Simulation summary

DFT (r2SCAN) predicts that WPt2Pd2 (space group C2/m) has a mean interatomic distance between tungsten and its 12 nearest neighbouring atoms of 2.759 Å.